Computed values

[r2SCAN+rVV10] orthorhombic (Pca2_1) Hf0.5Zr0.5O2(111) ferroelectric capacitor with Ru(0001) electrodes at zero bias, 6 cation planes thick, ordered alloy, hcp Ru strained to fit the film, abrupt single-domain model, polarization counted from cubic fluorite, with In in place of all the outermost cations and 1/2 O removed for each outermost cation at its top interface, polarized toward the top interface, at the interface that the polarization points toward (remark: not checked against measurements): areal density of contacts from the film's O to the electrode's Ru = 8.8 per nm², shortest length of contacts from the film's O to the electrode's Ru = 2.05 Å, mean length of contacts from the film's O to the electrode's Ru = 2.09 Å, areal density of contacts from the film's In to the electrode's Ru = 19.9 per nm², shortest length of contacts from the film's In to the electrode's Ru = 2.74 Å, mean length of contacts from the film's In to the electrode's Ru = 3.00 Å